r2SCAN-L gives AlNi₂Mg (Fm-3m) a density of states within about 0.4 eV of the Fermi level of 0.560 states/eV per atom.

MACE-MPA-0 (machine-learned potential) predicts that Bi₄O₄TeS (Cmmm) has an energy of formation of -1.04 eV/atom.

PBE0 gives neutral Xe at an interstitial site (Xeᵢ) in ordered InTe₀.₅Se₀.₅ (P-3m1) (32-atom cell) a calculated widest gap near the Fermi level of 1.105 eV and a calculated gap between filled and empty levels of 1.105 eV.

DFT (PBEsol) gives Pt3Pd2Cu (P-3m1) an energy of formation of -0.07 eV/atom.